Simulation summary

Calculations on the band of the O-H stretch of hydrogen-bonded OH bonded to Hf and Si (one mode per cell) at the reacting site after the step O-H* + HfCl4 → O-HfCl3* + HCl on α-cristobalite SiO2(101) with 4.9 single silanols per nm² (1.6 nm² cell) with rev-vdW-DF2 (remark: the product may have lower forms) yield an average length of the stretching bonds of 0.990 angstrom. With r²SCAN+rVV10, we obtain for initially bare Si0.5Ge0.5(100), with buckled dimers (p(2×2)), after adsorbing 8.2 Br per nm² (cell area 1.23 nm²) (remark: a rebuilt layer, which a real surface needn't reach; one random arrangement of the alloy) a mean q_Bader(Si) before modification, lifted surface Si bonded to 3 added Br atoms of 0.21 e and a final mean Bader charge on lifted surface Si with 3 bonds to added Br of 2.10 e. With r²SCAN+rVV10, we obtain for wurtzite AlN with Ga on 33.3% of the cation sites (stress-free, one quasi-random Al32Ga16N48 cell) a c-axis longitudinal acoustic velocity with piezoelectric stiffening of 9.86 km/s. Calculations on an O atom (bonded to 1 In and 2 Ga at 1.82 to 2.29 Å) in InGaZnO₄ (amorphous, low density, 5.24 g/cm³) (defect-free, melt-quenched sample 3) with HSE06 on r²SCAN geometries (remark: such values missed their lab check; a learned potential made the glass) yield a ¹⁷O quadrupole coupling constant (C_Q) of 4.90 MHz. Calculations on Mo₃Si (trimolybdenum silicide) (space group Pm-3n, cubic) with PBEsol (remark: not checked against measurements) yield an E_f(Schottky) per formula unit, defects at infinite separation of 9.40 eV, an antisite defect pair formation energy in the dilute limit, without binding energy of 3.65 eV and a molybdenum vacancy-interstitial pair formation energy, defects far apart of 9.88 eV. Calculations on the aqueous oxidation of the Si-H bond of Si(SiH3)3-H (a cluster model of silicon) by H2O2 with NH3 (3 extra waters included explicitly, relative to the preassociated etchant at 1 M, multistep oxidation path) with ωB97M-V/SMD//B3LYP-D4 (remark: this method missed its lab check; probably too high, as this functional overestimates saddles with a long O-O bond) yield a Gibbs free energy of TS2 (H–O bond formation, Si–H and O–O bond cleavage) relative to the separated reactants at 25 °C of 128.3 kJ mol⁻¹. Calculations on gaseous PtI3 (name: platinum triiodide) with r²SCAN-D4//ωB97X-D3(BJ) (remark: not checked against measurements; probably a little low, as the bonds to iodine come out too short) yield a vertical EA of 3.32 eV. With LAK + Boltzmann transport with a constant mean free path, we obtain for La1 Ni1 O1 P1 (space group P4/nmm, tetragonal) (r²SCAN geometry) (remark: not checked against measurements) a Δρ⊥/ρ0 (orbital, averaged over three axes, Bλ = 100 T·nm) of 0.33 %, a Δρ⊥/ρ0 (orbital, averaged over three axes, Bλ = 1000 T·nm) of 26 %, an orbital contribution to the longitudinal magnetoresistance at Bλ = 100 T nm, averaged over x, y and z of 0.14 % and an orbital contribution to the longitudinal magnetoresistance at Bλ = 1000 T nm, averaged over x, y and z of 8.0 %. With r²SCAN+rVV10, we obtain for one W atom on free-standing pristine monolayer GaSe (at its deepest site) a magnitude of z relative to the sheet midplane of 0.00 angstrom, a q_Bader(W) of 0.13 e, a m_Hirshfeld(W) of 1.21 μB, a total magnetisation of 2 μB, a d_min(W–Ga) of 2.54 angstrom and a d_min(W–Se) of 2.89 angstrom. Calculations on a surface O atom (bonded to H and Al, and to Hf of the adsorbate; donating an H bond to Cl; 0.6 Å below the adsorbate-free surface's top heavy atom) beside intact adsorbed HfCp2Cl2 on non-crystalline Al₂O₃ carrying 7.2 OH per nm² of surface (adsorbed at a surface density of 0.90 × 10¹⁴ per cm²) with r²SCAN ΔSCF on r²SCAN+rVV10 geometries (remark: its lab check passed, but had no case like this; one small patch, and a learned potential made the glass; the surface is metastable, as it has a lower form) yield a binding energy Eb of the oxygen 1s level with respect to the vacuum level of the surface without adsorbates (calibrated to one measured line) of 536.76 eV, a ΔEB(O 1s) relative to the substrate line of 0.73 eV, an initial-state contribution to the O 1s core-level shift relative to the substrate peak of 0.62 eV and a final-state term of ΔEB(O 1s) relative to the substrate peak of 0.11 eV. Calculations on the Br + Tc system (two neutral atoms in free space) (for the lowest-energy unrestricted determinant found) with scalar-relativistic r²SCAN yield a net number of unpaired electrons at 0.7 Å of 2, a net number of unpaired electrons at 0.8 Å of 2, a net number of unpaired electrons at 0.9 Å of 2, a net number of unpaired electrons at 1 Å of 2, a net number of unpaired electrons at 1.1 Å of 2 and a net number of unpaired electrons at 1.2 Å of 0.00. Calculations on the gas-phase ion-pair formation e⁻ + ReCl → Re⁺ + Cl⁻ + e⁻ with B2GP-PLYP-D3(BJ)//ωB97X-D3(BJ) (remark: not checked against measurements; includes a large, rough spin-orbit shift; a ground state's spin is unsure) yield a thermochemical threshold at 0 K of 7.67 eV. Calculations on the reaction SiH4(g) + H* → SiH3* + H2(g) (exchange with a surface group; the molecule's H atom bonds to the surface group's H atom, and the rest of the molecule stays on the surface) at a surface P atom on GaP(001)-2×2:H (one H adsorbed on each dimer, 1.18 nm² slab cell) with transition-state theory on r²SCAN+rVV10 (remark: not checked against measurements) yield a log10 r (r in s⁻¹ per free site), from the gas phase at 1 Torr and 400 °C of -5.8, a log10 r (r in s⁻¹ per free site), from the gas phase at 1 Torr and 550 °C of -4.1, a log10 r (r in s⁻¹ per free site), from the gas phase at 1 Torr and 700 °C of -2.9 and a log10 of the surface reaction rate constant in s⁻¹, starting from the adsorbed state, at 400 °C of 1.5. Calculations on a homonuclear pair of neutral iron atoms in isolation (lowest-energy state found, with respect to the isolated atoms) with scalar-relativistic Hartree-Fock (remark: not checked against measurements) yield an E_int at R = 0.6 Å of 564.1 eV, an E_int at R = 0.7 Å of 307.1 eV, an E_int at R = 0.8 Å of 178.8 eV, an E_int at R = 0.9 Å of 108.3 eV, an E_int at R = 1 Å of 67.40 eV and an E_int at R = 1.1 Å of 44.23 eV. Calculations on the reaction N(g) → N(surface) on copper (111) surface, bare before adsorption, with 18.2 × 10¹⁴ N atoms/cm² adsorbed (cell area 0.66 nm²) with r²SCAN+rVV10 (remark: this method missed its lab check; a rebuilt layer, which a real surface needn't reach) yield a mean ΔE_rxn from zero up to this coverage of -3.73 eV. With HSE06 on r²SCAN geometries, we obtain for an In atom (bonded to 6 O; 2.68 Å from the defect) at interstitial H (charge -1; as H on metal; nearest metals Zn at 1.6 Å, Zn at 1.7 Å, In at 2.7 Å, Zn at 2.7 Å and In at 2.8 Å) in amorphous indium zinc oxide with an atomic In:Zn ratio of 1:3 (remark: such values missed their lab check, which had only other elements; a learned potential made the glass; usually not the lowest form at this charge) a QCC C_Q for In-115 of 218 MHz.